Simulation summary

Co [Fm-3m, No. 225], N–vacancy complex, ferromagnetic, equilibrium vacancy concentration, NH3 and H2 at 1 bar each, assuming no compound formation / RPBE (remark: not checked against measurements) / log₁₀ solubility of N (N/host atomic ratio) at 100 °C: -31.8 / log₁₀ solubility of N (N/host atomic ratio) at 400 °C: -16.7 / log₁₀ solubility of N (N/host atomic ratio) at 800 °C: -9.5
AuAl2 [Fm-3m], interstitial N, under 1 bar each of NH3 and H2, if no compound forms / PBEsol on rescaled r2SCAN geometries (remark: not checked against measurements) / log₁₀ solubility of N (N/host atomic ratio) at 100 °C: -27.7 / log₁₀ solubility of N (N/host atomic ratio) at 400 °C: -14.3 / log₁₀ solubility of N (N/host atomic ratio) at 800 °C: -7.9
V [Im-3m, No. 229], N–vacancy complex, vacancies in thermal equilibrium, N2 partial pressure of 1 bar, neglecting compound formation / r2SCAN meta-GGA (remark: not checked against measurements; run without spin, though r2SCAN would give the crystal moments; a site further from the vacancy may bind it more; beyond the dilute limit, so only a formal value) / log₁₀ solubility of N (N/host atomic ratio) at 100 °C: 3.3 / log₁₀ solubility of N (N/host atomic ratio) at 400 °C: 0.1 / log₁₀ solubility of N (N/host atomic ratio) at 800 °C: -1.3
AlRu [Pm-3m, No. 221], N_i, NH3 and H2 partial pressures of 1 bar each, compound formation neglected / r2SCAN+rVV10 on rescaled r2SCAN geometries (remark: not checked against measurements) / log₁₀ solubility of N (N/host atomic ratio) at 100 °C: -12.2 / log₁₀ solubility of N (N/host atomic ratio) at 400 °C: -6.2 / log₁₀ solubility of N (N/host atomic ratio) at 800 °C: -3.2
TiSi [Pnma, No. 62], N_i, NH3 and H2 partial pressures of 1 bar each, compound formation neglected / PBEsol on rescaled r2SCAN geometries (remark: not checked against measurements) / log₁₀ solubility of N (N/host atomic ratio) at 100 °C: -13.6 / log₁₀ solubility of N (N/host atomic ratio) at 400 °C: -6.9 / log₁₀ solubility of N (N/host atomic ratio) at 800 °C: -3.6
Ru [P63/mmc], N trapped at a vacancy, vacancies in equilibrium, under 1 bar of N2, if no compound forms / r2SCAN+rVV10 on rescaled r2SCAN geometries (remark: not checked against measurements) / log₁₀ solubility of N (N/host atomic ratio) at 100 °C: -49.9 / log₁₀ solubility of N (N/host atomic ratio) at 400 °C: -29.5 / log₁₀ solubility of N (N/host atomic ratio) at 800 °C: -19.9
Mo [Im-3m, No. 229], N–vacancy complex, equilibrated vacancies, P_NH3 = P_H2 = 1 bar, provided no compound phase forms / PBEsol on rescaled r2SCAN geometries (remark: not checked against measurements) / log₁₀ solubility of N (N/host atomic ratio) at 100 °C: -28.0 / log₁₀ solubility of N (N/host atomic ratio) at 400 °C: -14.6 / log₁₀ solubility of N (N/host atomic ratio) at 800 °C: -8.2
W [Im-3m, No. 229], N_i, NH3 and H2 partial pressures of 1 bar each, compound formation neglected / r2SCAN+rVV10 on rescaled r2SCAN geometries (remark: the same calculation in r2SCAN missed its lab check on heats of solution) / log₁₀ solubility of N (N/host atomic ratio) at 100 °C: -26.2 / log₁₀ solubility of N (N/host atomic ratio) at 400 °C: -13.7 / log₁₀ solubility of N (N/host atomic ratio) at 800 °C: -7.7
Pt [Fm-3m, No. 225], N_i, P_N2 = 1 bar, solid solution only, compounds not considered / RPBE on rescaled r2SCAN geometries (remark: the same calculation in r2SCAN missed its lab check on heats of solution; run without spin, though r2SCAN would give the crystal moments) / log₁₀ solubility of N (N/host atomic ratio) at 100 °C: -35.6 / log₁₀ solubility of N (N/host atomic ratio) at 400 °C: -21.7 / log₁₀ solubility of N (N/host atomic ratio) at 800 °C: -15.2
Al [Fm-3m, No. 225], N–vacancy complex, equilibrated vacancies, P_NH3 = P_H2 = 1 bar, provided no compound phase forms / r2SCAN meta-GGA (remark: not checked against measurements; a site further from the vacancy may bind it more) / log₁₀ solubility of N (N/host atomic ratio) at 100 °C: -6.0 / log₁₀ solubility of N (N/host atomic ratio) at 400 °C: -2.2
Pd2Si [P-62m, No. 189], N_i, NH3 and H2 partial pressures of 1 bar each, compound formation neglected / PBEsol on rescaled r2SCAN geometries (remark: not checked against measurements) / log₁₀ solubility of N (N/host atomic ratio) at 100 °C: -37.5 / log₁₀ solubility of N (N/host atomic ratio) at 400 °C: -20.2 / log₁₀ solubility of N (N/host atomic ratio) at 800 °C: -12.0
Nb [Im-3m, No. 229], N_i, NH3 and H2 partial pressures of 1 bar each, compound formation neglected / r2SCAN meta-GGA (remark: this method missed its lab check on heats of solution; beyond the dilute limit, so only a formal value) / log₁₀ solubility of N (N/host atomic ratio) at 100 °C: 31.3 / log₁₀ solubility of N (N/host atomic ratio) at 400 °C: 18.1 / log₁₀ solubility of N (N/host atomic ratio) at 800 °C: 12.2
Al2Cu [I4/mcm, No. 140], N_i, NH3 and H2 partial pressures of 1 bar each, compound formation neglected / r2SCAN+rVV10 on rescaled r2SCAN geometries (remark: not checked against measurements; beyond the dilute limit, so only a formal value) / log₁₀ solubility of N (N/host atomic ratio) at 100 °C: 12.6 / log₁₀ solubility of N (N/host atomic ratio) at 400 °C: 7.3 / log₁₀ solubility of N (N/host atomic ratio) at 800 °C: 5.0
AlNi [Pm-3m, No. 221], N_i, P_N2 = 1 bar, solid solution only, compounds not considered / r2SCAN+rVV10 on rescaled r2SCAN geometries (remark: not checked against measurements) / log₁₀ solubility of N (N/host atomic ratio) at 100 °C: -23.2 / log₁₀ solubility of N (N/host atomic ratio) at 400 °C: -14.7 / log₁₀ solubility of N (N/host atomic ratio) at 800 °C: -10.7
Ni3Si [Pm-3m, No. 221], N_i, NH3 and H2 partial pressures of 1 bar each, compound formation neglected / r2SCAN meta-GGA (remark: not checked against measurements) / log₁₀ solubility of N (N/host atomic ratio) at 100 °C: -35.6 / log₁₀ solubility of N (N/host atomic ratio) at 400 °C: -19.6 / log₁₀ solubility of N (N/host atomic ratio) at 800 °C: -12.0
Rh [Fm-3m, No. 225], N–vacancy complex, vacancies in thermal equilibrium, N2 partial pressure of 1 bar, neglecting compound formation / RPBE on rescaled r2SCAN geometries (remark: not checked against measurements) / log₁₀ solubility of N (N/host atomic ratio) at 100 °C: -42.0 / log₁₀ solubility of N (N/host atomic ratio) at 400 °C: -24.9 / log₁₀ solubility of N (N/host atomic ratio) at 800 °C: -16.9
Al3Ru2 [I4/mmm, No. 139], N_i, NH3 and H2 partial pressures of 1 bar each, compound formation neglected / RPBE on rescaled r2SCAN geometries (remark: not checked against measurements) / log₁₀ solubility of N (N/host atomic ratio) at 100 °C: -18.4 / log₁₀ solubility of N (N/host atomic ratio) at 400 °C: -9.9 / log₁₀ solubility of N (N/host atomic ratio) at 800 °C: -5.7
Pd [Fm-3m], N trapped at a vacancy, vacancies in equilibrium, under 1 bar of N2, if no compound forms / PBEsol on rescaled r2SCAN geometries (remark: not checked against measurements; run without spin, though r2SCAN would give the crystal moments) / log₁₀ solubility of N (N/host atomic ratio) at 100 °C: -32.8 / log₁₀ solubility of N (N/host atomic ratio) at 400 °C: -19.8 / log₁₀ solubility of N (N/host atomic ratio) at 800 °C: -13.7
TiSi2 [Fddd], interstitial N, under 1 bar of N2, if no compound forms / r2SCAN+rVV10 on rescaled r2SCAN geometries (remark: not checked against measurements) / log₁₀ solubility of N (N/host atomic ratio) at 100 °C: -11.2 / log₁₀ solubility of N (N/host atomic ratio) at 400 °C: -8.3 / log₁₀ solubility of N (N/host atomic ratio) at 800 °C: -6.9
Al3Sc [Pm-3m], interstitial N, under 1 bar of N2, if no compound forms / r2SCAN meta-GGA (remark: not checked against measurements; beyond the dilute limit, so only a formal value) / log₁₀ solubility of N (N/host atomic ratio) at 100 °C: 4.4 / log₁₀ solubility of N (N/host atomic ratio) at 400 °C: 0.4 / log₁₀ solubility of N (N/host atomic ratio) at 800 °C: -1.3
Zr [P63/mmc, No. 194], N_i, P_N2 = 1 bar, solid solution only, compounds not considered / PBEsol on rescaled r2SCAN geometries (remark: the same calculation in r2SCAN missed its lab check on heats of solution; beyond the dilute limit, so only a formal value) / log₁₀ solubility of N (N/host atomic ratio) at 100 °C: 50.3 / log₁₀ solubility of N (N/host atomic ratio) at 400 °C: 25.9 / log₁₀ solubility of N (N/host atomic ratio) at 800 °C: 14.7
Cu [Fm-3m, No. 225], N–vacancy complex, vacancies in thermal equilibrium, N2 partial pressure of 1 bar, neglecting compound formation / RPBE on rescaled r2SCAN geometries (remark: not checked against measurements) / log₁₀ solubility of N (N/host atomic ratio) at 100 °C: -44.2 / log₁₀ solubility of N (N/host atomic ratio) at 400 °C: -26.1 / log₁₀ solubility of N (N/host atomic ratio) at 800 °C: -17.6
Fe [Im-3m, No. 229], N_i, ferromagnetic state, in equilibrium with N2 at 1 bar, provided no compound precipitates / RPBE (remark: this method missed its lab check on heats of solution) / log₁₀ solubility of N (N/host atomic ratio) at 100 °C: -8.3 / log₁₀ solubility of N (N/host atomic ratio) at 400 °C: -6.3 / log₁₀ solubility of N (N/host atomic ratio) at 800 °C: -5.4
Ti [P63/mmc], N trapped at a vacancy, vacancies in equilibrium, under 1 bar each of NH3 and H2, if no compound forms / r2SCAN meta-GGA (remark: not checked against measurements; a site further from the vacancy may bind it more; beyond the dilute limit, so only a formal value) / log₁₀ solubility of N (N/host atomic ratio) at 100 °C: 16.9 / log₁₀ solubility of N (N/host atomic ratio) at 400 °C: 10.3 / log₁₀ solubility of N (N/host atomic ratio) at 800 °C: 7.4
Hf [P63/mmc, No. 194], N_i, NH3 and H2 partial pressures of 1 bar each, compound formation neglected / RPBE on rescaled r2SCAN geometries (remark: the same calculation in r2SCAN missed its lab check on heats of solution; beyond the dilute limit, so only a formal value) / log₁₀ solubility of N (N/host atomic ratio) at 100 °C: 40.6 / log₁₀ solubility of N (N/host atomic ratio) at 400 °C: 23.1 / log₁₀ solubility of N (N/host atomic ratio) at 800 °C: 15.1